Calculated properties

formula  symmetry  system  theory  remark  result
Nb3Sc2Zn  P4/mmm  -  LDA (VWN)  -  DOS within ~0.2 eV of EF 1.118 states/eV per atom
tellurium disulfide (TeS2)  Fdd2  -  r2SCAN  without LO-TO splitting  highest-frequency Γ mode without LO–TO splitting 360 cm^-1
SrRu2BGe2  P4/mmm  -  HSE06  -  DOS within ~0.2 eV of EF 0.267 states/eV per atom
molybdenum dinitride (MoN2)  P63/mmc  +1.6% axial strain in the [1-100] direction  optB86b-vdW  -  E_strained − E_unstrained 3.130 meV atom⁻¹; applied uniaxial stress (σ > 0 for tension) 6.992 GPa